formula & space group & case & functional & result \\
\hline
Al$_3$CuNiCo & P3m1 & - & DFT (PBEsol) & E$_f$ -0.50 eV per atom \\
Mo$_3$SSe$_5$ & P3m1 & - & r2SCAN+rVV10 & E$_f$ -0.55 eV per atom \\
PbAlPt & F$\bar{4}$3m & - & HSE06 hybrid DFT & c$_{44}$ 21.25 GPa; ν$_H$ 0.393; longitudinal sound velocity v$_l$ (polycrystalline) 3.515 km s⁻¹; transverse sound velocity v$_t$ of the polycrystalline aggregate 1.474 km s⁻¹; Debye temperature derived from elastic moduli 179.9 K \\
LiLa2NbO6 & P21/c & +4.5% shear strain between [001] and [010] & DFT (PBEsol) & minimum optical phonon frequency ω$_{min}$ at the Γ point (imaginary modes negative) 66.60 cm^-1 \\